Q: What does RPBE on r2SCAN geometries give for one impact of a neutral 50 eV Xe atom on fluorinated monoclinic HfO2(-111), with 18.3 F per nm² (incident along the normal, aimed at a point 0.1 Å from the highest Hf atom, on a line that passes 0.54 Å from F 1.8 Å above the top and 0.10 Å from Hf at the top, slab at 0 K, at the moment of the greatest force on the projectile) (remark: not checked against measurements; one trajectory, not a mean)?
A: The potential energy U, with U = 0 for the slab at rest and the projectile infinitely far away is 20.36 eV.

Task: estimate the r²SCAN result for one impact of a neutral 25 eV Ar atom on SiO2(101) (α-cristobalite) with a surface Cl density of 4.9 nm⁻² (straight down the normal, aimed 1.52 Å off the Cl atom sitting 1.5 Å above the top and 1.48 Å off the Si atom sitting 0.5 Å below the top, slab at 0 K, at the point of strongest force on the projectile) (remark: not checked against measurements; one trajectory, not a mean).
Answer: potential energy U, with U = 0 for the slab at rest and the projectile infinitely far away 7.01 eV

Q: What does r²SCAN give for one impact of a neutral 25 eV Xe atom on clean TiN(100) surface (normal incidence, impact line 1.08 Å from a top N atom and 1.12 Å from a Ti atom 0.2 Å below the top, slab at 0 K, at peak force on the projectile) (remark: not checked against measurements; one trajectory, not a mean)?
A: The potential energy U, with U = 0 for the slab at rest and the projectile infinitely far away is 11.05 eV.

Q: What does r2SCAN+rVV10 on r2SCAN geometries give for one impact of a neutral 15 eV Ar atom on W(110) surface, bare before 14.2 O per nm² were added (normal incidence, aimed 0.1 Å from the highest atom (O), path passing 0.11 Å from O 1.2 Å above the top and 1.60 Å from W at the top, slab at 0 K, at peak force on the projectile) (remark: not checked against measurements; one trajectory, not a mean)?
A: The potential energy U, with U = 0 for the slab at rest and the projectile infinitely far away is 7.41 eV.

Task: estimate the PBEsol on r2SCAN geometries result for one impact of a neutral 50 eV Ar atom on H-terminated Si(111) with 5.2 H per nm² replaced by F (impinging along the normal, aimed 0.1 Å from the highest Si, with the line 0.10 Å from an H atom 1.5 Å over the top and 0.10 Å from an Si atom in the top level, surface at 0 K, at maximum projectile force) (remark: not checked against measurements; one trajectory, not a mean).
Answer: potential energy U, with U = 0 for the slab at rest and the projectile infinitely far away 11.81 eV

Q: What does r²SCAN give for one impact of a neutral 5 eV Cl atom on adsorbate-free Ru(0001) (impact along the surface normal, target point offset 0.1 Å from the highest Ru, initial lateral distances 0.10 Å to top Ru and 1.48 Å to subsurface Ru (2.0 Å deep), substrate temperature 0 K, at the time of maximum force on the incident particle) (remark: not checked against measurements; one trajectory, not a mean)?
A: The potential energy U, with U = 0 for the slab at rest and the projectile infinitely far away is 3.16 eV.

Task: estimate the r2SCAN+rVV10 on r2SCAN geometries result for one impact of a neutral 25 eV H atom on structurally rearranged amorphous Si3N4 surface bearing NH2 and NH groups (incident along the normal, aimed at a point 0.1 Å from the highest Si atom, on a line that passes 0.60 Å from H 0.7 Å above the top and 0.66 Å from N at the top, slab at 0 K, at the moment of the greatest force on the projectile) (remark: not checked against measurements; one trajectory, not a mean; a learned potential made the glass).
Answer: potential energy U, with U = 0 for the slab at rest and the projectile infinitely far away 18.66 eV

Task: estimate the r2SCAN+rVV10 on r2SCAN geometries result for one impact of a neutral 50 eV Ar atom on adsorbate-free Cu(111) (incidence angle 75° from the surface normal, impact parameters 1.68 and 0.98 Å to two top-layer Cu atoms, slab at 0 K, at peak force on the projectile) (remark: not checked against measurements; one trajectory, not a mean).
Answer: potential energy U, with U = 0 for the slab at rest and the projectile infinitely far away 4.05 eV